Computed values

Nb5MoC3B3 [P3m1] by PBEsol => calculated electronic band gap 0.00 eV
rhombohedral Mn3SO6 [R-3] by PBE (remark: not the ground state; doubtful: the gap is so narrow that the bands may be crossed or inverted) => calculated electronic band gap 0.07 eV
YSc2In2N5 [R-3m] by HSE06 => calculated electronic band gap 2.46 eV
Ag4PdCoSn2 [Pm] by PW91 => calculated electronic band gap 0.00 eV
HfNi5 [F-43m] by LAK => calculated electronic band gap 0.00 eV
orthorhombic magnesium zinc selenide Mg7ZnSe8 [Cmmm] by HSE03 => calculated electronic band gap 1.70 eV
WRh3 [P63/mmc], +1% biaxial strain in the (0001) plane by PBE => calculated electronic band gap 0.00 eV
YAlZrO5 [Amm2], at 6 GPa by LDA => calculated electronic band gap 3.46 eV
rhombohedral titanium chromium nitride TiCrN2 [R-3m] by r2SCAN+rVV10 (remark: doubtful) => calculated electronic band gap 0.00 eV
CoNi3SiGe3 [Pm] by revTPSS => calculated electronic band gap 0.00 eV
AuNaTe4 [P2/c] by PBEsol => calculated electronic band gap 0.22 eV
ZrTi3O8 [Cmmm] by B3LYP => calculated electronic band gap 3.63 eV
ScB7N8 [Cm] by r2SCAN+D3(BJ) => calculated electronic band gap 1.43 eV
rutile germanium dioxide [P4_2/mnm], initial structure: rutile by r2SCAN+D3(BJ) => calculated electronic band gap 1.97 eV; vs observed: band gap 4.68 eV (rutile)
orthorhombic silver hafnium molybdenum fluoride Ag2HfMoF12 [Cmmm], [010] axis strained uniaxially by -2% by PBE0 (remark: doubtful: the step to a band edge, which was taken from another method's bands, may not hold here) => calculated electronic band gap 1.38 eV
tetragonal CsSnClIBr [P4/mmm], [100] axis strained uniaxially by -1.2% by PBE => calculated electronic band gap 0.36 eV
trigonal In4Te2SeS [P3m1], (0001)-plane biaxial strain: +4.5%, cell clamped out of plane by HSE06@PBE (remark: doubtful: the step to a band edge, which was taken from another method's bands, may not hold here) => calculated electronic band gap 0.00 eV
tetragonal barium tantalum titanium oxide Ba3TaTi2O9 [P4/mmm], (001)-plane biaxial strain: +2%, cell clamped out of plane by PBEsol => calculated electronic band gap 0.00 eV
GeSnSSe [R3m] by PBE0 (remark: doubtful: the step to a band edge, which was taken from another method's bands, may not hold here) => calculated electronic band gap 0.40 eV
L11 PtPd [R-3m] by rSCAN => calculated electronic band gap 0.00 eV
trigonal Zn2STe [P3m1], -2.25% strain along the [1-100] axis, no transverse cell relaxation by HSE06@PBE => calculated electronic band gap 0.99 eV; vs observed: unstrained ZnS0.5Te0.5 (alloy): band gap 2.36 eV
rhombohedral SnSi5C6 [R3] by HSE06@PBE => calculated electronic band gap 3.26 eV
Cd4SSe3 [P4/mmm] by rev-vdW-DF2 => calculated electronic band gap 0.00 eV
cubic tin silicide Sn3Si5 [P-43m], [111] axis strained uniaxially by +2.4% by B3LYP => calculated electronic band gap 1.50 eV